Task: estimate the r2SCAN result for TiSc$_{2}$MgS$_{6}$ (R-3, rhombohedral).
Answer: average volume per atom 20.6 Å3/atom